trigonal Hf3Zr2Se10 in P-3m1, biaxially strained by +1% in the (0001) plane by MACE-MPA-0+D3(BJ) (machine-learned potential) → average volume per atom 24.6 A^3/atom
monoclinic Sr2PbSnO6 in C2/m, biaxially strained by +3% in the (001) plane by DFT-PBE → average volume per atom 15.1 A^3/atom
hexagonal InGaN2 in P63mc, under 6 GPa by DFT-PBE (remark: doubtful: the gap is so narrow that the bands may be inverted) → orientationally averaged effective hole mass (harmonic average) 0.723 m0
In4AlN2As3 in C2 by PET-MAD-S 1.6 (machine-learned potential) → shear modulus (VRH average) 40.47 GPa, E_VRH 104.7 GPa, Voigt-Reuss-Hill Poisson ratio ν_VRH 0.293, empirically estimated Vickers hardness 6.110 GPa, longitudinal acoustic velocity (polycrystalline average) 4.863 km/s, polycrystalline transverse sound velocity 2.631 km/s